Calculated properties

Ge–O bond cleavage by aqueous F⁻ in Ge(OH)3-OSiH3 (a cluster model of SiGe oxide), associative pathway, 6 additional explicit waters, etchant concentration 1 mol/L / r2SCAN-D4/SMD//B3LYP-D4 (remark: this method missed its lab check) / Gibbs energy change ΔG for forming the prereaction complex from the separated reactants at 25 °C -7.3 kJ/mol / G(TS1) − G(separated reactants) for Ge–F formation at 25 °C 19.2 kJ/mol / free energy of the adduct intermediate relative to the isolated reactants at 25 °C -8.5 kJ/mol / ΔG of TS2 vs. separated reactants (Ge–O cleavage, 25 °C) 38.3 kJ/mol / G_rel of the product complex (25 °C, reference: infinitely separated reactants) 6.8 kJ/mol
aqueous-phase oxidation of the germanium–silicon bond in GeH2(OH)-SiH3 (a model cluster for SiGe) using H2O2 as the oxidant along with HCl, stepwise oxidation mechanism, with 3 additional explicit waters, etchant as a preformed complex at 1 M / ωB97M-V/C-PCM//B3LYP-D4 (remark: this method missed its lab check) / Gibbs energy change ΔG for forming the prereaction complex from the separated reactants at 25 °C 4.4 kJ/mol / ΔG(IM1) vs. separated reactants (bond intact, 25 °C) 53.0 kJ/mol / Gibbs free energy of the second intermediate (bond cleaved, nothing in its place) relative to the separated reactants at 25 °C 46.6 kJ/mol / Gibbs energy of the third transition state relative to the separated reactants (Ge-O forms, O-O breaks and H transfer, 25 °C) 81.4 kJ/mol / G_rel of the product complex (25 °C, reference: infinitely separated reactants) -445.7 kJ/mol
aqueous cleavage of the Si-N bond of Si(OPO(OH)2)(OH)2-NHSiH3 (a cluster model of nitride in phosphoric acid) by F⁻ with NH4⁺, associative route in 1 M pre-associated etchant with 3 extra explicit solvent waters / r2SCAN-D4/SMD//B3LYP-D4 (remark: this method missed its lab check) / Gibbs energy change ΔG for forming the prereaction complex from the separated reactants at 25 °C -36.4 kJ/mol / G(TS1) − G(separated reactants) for Si–F formation at 25 °C -2.8 kJ/mol / free energy of the adduct intermediate relative to the isolated reactants at 25 °C -55.4 kJ/mol / ΔG of TS2 vs. separated reactants (Si–N cleavage, 25 °C) -50.8 kJ/mol / G_rel of the product complex (25 °C, reference: infinitely separated reactants) -71.6 kJ/mol
aqueous Si–N bond cleavage in Si(OH)3-NHSiF3 (Si3N4 cluster model) by H2O with the assistance of H3PO4, associative pathway, 3 additional explicit waters, etchant concentration 1 mol/L / PBE0-D3(BJ)/SMD//B3LYP-D4 (remark: this method missed its lab check) / Gibbs energy change ΔG for forming the prereaction complex from the separated reactants at 25 °C 7.2 kJ/mol / ΔG‡(TS1) vs. separated reactants (Si–O formation + H transfer, 25 °C) 71.5 kJ/mol / ΔG of the first intermediate (adduct) vs. separated reactants at 25 °C 58.4 kJ/mol / G_rel of intermediate 2 (adduct, 25 °C, reference: reactants at infinite separation) 47.1 kJ/mol / G_rel of the product complex (25 °C, reference: infinitely separated reactants) -5.1 kJ/mol
Si-N cleavage reaction in the SiN_x wet etch by aqueous H3PO4 (model cluster Si(OH)3-NH2), no additional explicit waters, 1 M etchant, associative pathway / ωB97M-V/C-PCM//B3LYP-D4 (remark: this method missed its lab check) / Gibbs energy change ΔG for forming the prereaction complex from the separated reactants at 25 °C -11.4 kJ/mol / G(TS1) − G(separated reactants) for Si–O formation at 25 °C -3.7 kJ/mol / free energy of the adduct intermediate relative to the isolated reactants at 25 °C -41.1 kJ/mol / ΔG of TS2 vs. separated reactants (Si–N cleavage, 25 °C) -26.4 kJ/mol / G_rel of the product complex (25 °C, reference: infinitely separated reactants) -79.1 kJ/mol
NH4⁺-assisted Ge–Si cleavage by aqueous HF2⁻ in the GeH(SiH3)2-SiH3 model of SiGe, 3 additional explicit water molecules, 1 M preassociated etchant, direct pathway without adduct formation / PBE0-D3(BJ)/SMD//B3LYP-D4 (remark: this method missed its lab check) / Gibbs energy change ΔG for forming the prereaction complex from the separated reactants at 25 °C 25.4 kJ/mol / activation free energy with respect to the isolated reactants at 25 °C (Ge–Si scission with Ge–F formation and H transfer) 180.0 kJ/mol / G_rel of the product complex (25 °C, reference: infinitely separated reactants) 47.3 kJ/mol
HF2⁻-induced splitting of the Si–Si linkage in SiH2(OH)-SiH3 (a molecular model of silicon) in water with NH4⁺ present, associative route in 1 M pre-associated etchant with 3 extra explicit solvent waters / LC-ωPBE-D3(BJ)/SMD//B3LYP-D4 (remark: this method missed its lab check) / Gibbs energy change ΔG for forming the prereaction complex from the separated reactants at 25 °C 20.7 kJ/mol / ΔG of the first intermediate (adduct) vs. separated reactants at 25 °C 15.8 kJ/mol / ΔG_TS2 relative to the free reactants (Si-F bond forming, T = 25 °C) 70.3 kJ/mol / G_rel of intermediate 2 (adduct, 25 °C, reference: reactants at infinite separation) 56.1 kJ/mol / Gibbs free energy of TS3 relative to separated reactants (Si–Si cleavage, 25 °C) 90.4 kJ/mol / Gibbs free energy of intermediate 3 (bond cleaved, new group on the central atom) relative to the separated reactants at 25 °C 66.5 kJ/mol
aqueous oxidation of the Si-Si bond of SiH(NH2)2-SiH3 (a cluster model of silicon-rich nitride) by H2O2, 3 additional explicit water molecules, 1 M etchant, stepwise oxidation / DLPNO-CCSD(T)/CBS//B3LYP-D4 plus ωB97M-V/SMD solvation (remark: this method missed its lab check) / Gibbs energy change ΔG for forming the prereaction complex from the separated reactants at 25 °C 25.5 kJ/mol / free energy of the adduct intermediate relative to the isolated reactants at 25 °C -8.5 kJ/mol / Gibbs energy at 25 °C of the second activated complex (formation of Si–O, scission of Si–Si and O–O, transfer of hydrogen) taking the separated reactants as zero 20.0 kJ/mol / G_rel of the product complex (25 °C, reference: infinitely separated reactants) -571.5 kJ/mol
solution-phase Si-Si bond oxidation of SiH2(SiH3)-SiH3 (Si cluster model, oxidizer: H2O2, solvent: water), 4 additional explicit water molecules, 1 M etchant, stepwise oxidation / ωB97M-V/C-PCM//B3LYP-D4 (remark: this method missed its lab check) / Gibbs energy change ΔG for forming the prereaction complex from the separated reactants at 25 °C 36.1 kJ/mol / Gibbs energy of the uncleaved intermediate referenced to infinitely separated reactants at 25 °C 106.3 kJ/mol / relative free energy ΔG of transition state 2 (Si–O formation with rupture of Si–Si and O–O) at 25 °C with the separated reactants taken as zero 125.2 kJ/mol / G_rel of the product complex (25 °C, reference: infinitely separated reactants) -465.1 kJ/mol
aqueous cleavage of the Si-O bond of SiF-O at a bridgehead of the cage Si(OSiH2O)3SiH (a cluster model of SiO2) by F⁻, associative pathway, 3 additional explicit waters, etchant concentration 1 mol/L / ωB97M-V/C-PCM//B3LYP-D4 (remark: this method missed its lab check) / Gibbs energy change ΔG for forming the prereaction complex from the separated reactants at 25 °C 44.7 kJ/mol / G(TS1) − G(separated reactants) for Si–F formation at 25 °C 45.3 kJ/mol / free energy of the adduct intermediate relative to the isolated reactants at 25 °C 5.2 kJ/mol / ΔG of TS2 vs. separated reactants (Si–O cleavage, 25 °C) 48.2 kJ/mol / G_rel of the product complex (25 °C, reference: infinitely separated reactants) -6.6 kJ/mol
aqueous-phase scission of the hafnium–oxygen bond in Hf(OH)2F-OHf(OH)3 (a molecular model for HfO2) by H2O2 (whose oxygen–oxygen bond stays intact), 1 M etchant, 3 more waters treated explicitly, bond from the metal to the incoming group forms first / r2SCAN-D4/SMD//B3LYP-D4 (remark: this method missed its lab check; includes the metal's uptake of water; the metal may hold too few waters; forms with a further bridge, which can be much lower, were left out) / Gibbs energy change ΔG for forming the prereaction complex from the separated reactants at 25 °C -91.3 kJ/mol / G(TS1) − G(separated reactants) for Hf–O formation at 25 °C -77.7 kJ/mol / Gibbs free energy at 25 °C of intermediate Int1 (after the metal binds a new ligand other than water, before bond cleavage) referenced to the infinitely separated reactants -113.7 kJ/mol / Gibbs free energy of the second transition state (H transfer) relative to the separated reactants at 25 °C -113.1 kJ/mol / ΔG of the second intermediate vs. separated reactants (bond intact, new ligand other than H2O on the metal, 25 °C) -134.9 kJ/mol / G(TS3, H transfer) − G(isolated reactants) at 25 °C -120.5 kJ/mol
the aqueous cleavage of the Si-C bond of Si(OH)3-CH3 (a cluster model of a low-k organosilicate) by water, 2 further explicit waters, in pure water, direct path with no adduct / r2SCAN-D4/SMD//B3LYP-D4 (remark: this method missed its lab check) / Gibbs energy change ΔG for forming the prereaction complex from the separated reactants at 25 °C 6.8 kJ/mol / TS free energy vs. isolated reactants (Si-O made, Si-C broken, 3 H transfers) at 25 °C 192.0 kJ/mol / G_rel of the product complex (25 °C, reference: infinitely separated reactants) -82.9 kJ/mol
Si-Si back-bond oxidation of edge Si(OH)2-Si on an H-saturated Si10 cluster mimicking a (100) silicon face, by H2O2 and HCl in water, stepwise oxidation mechanism, with 3 additional explicit waters, etchant as a preformed complex at 1 M / LC-ωPBE-D3(BJ)/SMD//B3LYP-D4 (remark: this method missed its lab check) / Gibbs energy change ΔG for forming the prereaction complex from the separated reactants at 25 °C 10.2 kJ/mol / ΔG‡(TS1) vs. separated reactants (Si–O formation + H transfer, 25 °C) 55.4 kJ/mol / ΔG of the first intermediate (adduct) vs. separated reactants at 25 °C 50.2 kJ/mol / G_rel of intermediate 2 (adduct, 25 °C, reference: reactants at infinite separation) 61.9 kJ/mol / free energy of transition state 3 relative to the isolated reactants, Si-O bond forming while the Si-Si and O-O bonds break with H transfer, 25 °C 115.8 kJ/mol / G_rel of the product complex (25 °C, reference: infinitely separated reactants) -501.7 kJ/mol
wet-etch reaction in which aqueous HF2⁻ breaks the Si-Si bond of silicon modeled as a SiH2(SiH3)-SiH3 cluster, associative pathway, 2 additional explicit waters, etchant concentration 1 mol/L / ωB97M-V/SMD//B3LYP-D4 (remark: this method missed its lab check) / Gibbs energy change ΔG for forming the prereaction complex from the separated reactants at 25 °C 29.2 kJ/mol / G(TS1) − G(separated reactants) for Si–F formation at 25 °C 68.3 kJ/mol / ΔG of the first intermediate (adduct) vs. separated reactants at 25 °C 61.6 kJ/mol / ΔG of the second intermediate vs. separated reactants (bond broken, new group bound to the center, 25 °C) 93.4 kJ/mol / ΔG(separated reactants → TS3, 25 °C) for Si–O formation coupled with 2 H transfers 96.0 kJ/mol / G_rel of the product complex (25 °C, reference: infinitely separated reactants) -73.8 kJ/mol
aqueous scission of the titanium–oxygen bond in Ti(OH)F2-OTi(OH)3 (a molecular model for TiO2) by HF in the presence of H3O⁺, microsolvated by 3 additional H2O, c(preassociated etchant) = 1 mol/L, entering ligand first adds to the metal center / ωB97M-V/C-PCM//B3LYP-D4 (remark: this method missed its lab check; includes the metal's uptake of water; the metal may hold too few waters; forms with a further bridge, which can be much lower, were left out) / Gibbs energy change ΔG for forming the prereaction complex from the separated reactants at 25 °C -58.3 kJ/mol / ΔG‡(TS1) vs. separated reactants (Ti–F formation + H transfer, 25 °C) -43.7 kJ/mol / Gibbs free energy at 25 °C of intermediate Int1 (after the metal binds a new ligand other than water, before bond cleavage) referenced to the infinitely separated reactants -112.0 kJ/mol / free energy of the second transition state (2 hydrogen transfers) with respect to the isolated reactants at 25 °C -53.2 kJ/mol / ΔG of the second intermediate vs. separated reactants (bond intact, new ligand other than H2O on the metal, 25 °C) -82.5 kJ/mol / TS3 free energy vs. free reactants (Ti-O bond rupture, 25 °C) -48.2 kJ/mol
aqueous-phase reaction of H2O with Si(OH)3-Si(SiH3)3 (Si cluster model) that breaks the Si-Si bond, associative reaction in pure water with 3 more waters included explicitly / PBE0-D3(BJ)/SMD//B3LYP-D4 (remark: this method missed its lab check) / Gibbs energy change ΔG for forming the prereaction complex from the separated reactants at 25 °C 2.9 kJ/mol / ΔG of the first intermediate (adduct) vs. separated reactants at 25 °C 59.5 kJ/mol / ΔG‡ measured from the separated reactants at 25 °C (TS2: Si–Si scission and H transfer) 65.4 kJ/mol / ΔG of the second intermediate vs. separated reactants (bond broken, new group bound to the center, 25 °C) 34.5 kJ/mol / free energy of the third transition state (2 hydrogen transfers) relative to the isolated reactants at 25 °C 38.7 kJ/mol / G_rel of the product complex (25 °C, reference: infinitely separated reactants) -62.8 kJ/mol